Ga at the Σ7 (321)[-111] symmetric tilt grain boundary in bcc Mo, one solute atom per 0.93 nm² / r2SCAN meta-GGA (remark: not checked against measurements) / free-surface segregation energy from a substitutional site in bulk Mo (negative if bound) (solute at its most stable site on either fracture surface): -1.57 eV
palladium at the coincidence-lattice interface between the (110) face of Mo and the (001) face of TiN, one solute atom per 0.84 nm², with TiN strained -1.9% and -4.1% to fit a 12:10 surface-cell match at 26.2° rotation / r2SCAN meta-GGA (remark: not checked against measurements; an idealized interface, with no sites tried inside the TiN; the fracture surfaces are metastable) / free-surface segregation energy from a substitutional site in bulk Mo (negative if bound) (solute on the TiN fracture surface): 0.70 eV